Computed values

With optB88-vdW, we obtain for SrAg2Se2 (P-3m1, no. 164) a bulk modulus B0 of 52 GPa.
Calculations on Ag5InSb (P4/mmm, no. 123) with PBEsol yield a bulk modulus B0 of 84 GPa.
With PBEsol, we obtain for Sc4Zr2ZnGaC2 (I4/mmm) a bulk modulus B0 of 118 GPa.
With MACE-MPA-0 (machine-learned potential), we obtain for Nb6GaBi (Pm-3) a bulk modulus B0 of 151 GPa.